Computed values

When AuPd2Cr in P4/mmm is calculated with PBEsol, the average volume per atom is 14.8 Å³ per atom.
We ran r²SCAN+rVV10 on CdAl7In6Mg2Sr4 in P-42m (far pair) and found that its DOS within ~0.4 eV of EF is 0.255 states/eV per atom.
When the (11-20) face of SnTi2N in R3m (4.6 Å film) is calculated with HSE12s, the DOS within ~0.2 eV of EF is 0.495 states/eV per atom.
We ran r2SCAN on the (010) surface of Ba2CaNbO6 in C2/m (11.9 Å film) and found that its WF is 5.63 eV.
We ran r²SCAN+SOC on the (11-20) face of AlYMgGe2 in P3m1 (6.4 Å film) (remark: doubtful: it includes the strain energy of another functional's geometry) and found that its surface energy per unit area is 1.18 J m-2.
We ran r²SCAN+D3(BJ)+SOC on the (110) face of Au4RhY5 in P4/mmm (9.9 Å film) (remark: doubtful) and found that its DOS within ~0.2 eV of EF is 0.658 states/eV per atom.
We ran PBEsol on the (0001) face of Sn2Pd4Mg in R-3m (14.5 Å film) and found that its WF is 4.37 eV.
We ran LDA on an In_Sn center in SnPb3Se2Te2 in P4mm (1 in 4) (remark: doubtful: it includes the strain energy of another functional's geometry) and found that its substitution energy E_sub is 0.21 eV.
When the (010) face of ZrSc4N5 in Immm (8.9 Å film) is calculated with PET-MAD-S 1.6 (machine-learned potential), the surface energy per unit area is 1.51 J m-2.
When a sheet of ordered GaSe0.5S0.5 is calculated with r2SCAN, the cell length a is 3.682 angstrom, the lattice constant b is 6.368 angstrom and the z_max − z_min of the atomic positions is 4.822 angstrom.
We ran LDA on Sr6Si2SO in C2/m and found that its calculated bandgap energy is 0.55 eV.
When the (110) surface of Fr2Se in Fm-3m (8.9 Å film) is calculated with HSEsol, the calculated bandgap energy is 1.75 eV.
When a Li_i^0 center in Sc2Ba3O7 in I4/mmm (60-atom cell, from the pure elements) is calculated with MS1 (remark: doubtful: it includes the strain energy of another functional's geometry), the defect formation energy is -2.29 eV.
When the (100) surface of CeNi2As2 in P4/nmm (4.2 Å film) is calculated with r2SCAN, the DOS within ~0.2 eV of EF is 1.336 states/eV per atom.
We ran r2SCAN on the (100) face of Ir4Fe3Cr in I4/mmm (7.5 Å film) (remark: doubtful: the cells may be in different spin or electronic states, so their differences needn't come from the stated change) and found that its DOS within ~0.2 eV of EF is 1.101 states/eV per atom and its spin polarization around the Fermi energy is 3.78 %.
When the (101) face of Pd3Sc2Mg in P4/mmm (9.3 Å film) is calculated with optB88-vdW, the DOS within ~0.2 eV of EF is 0.582 states/eV per atom.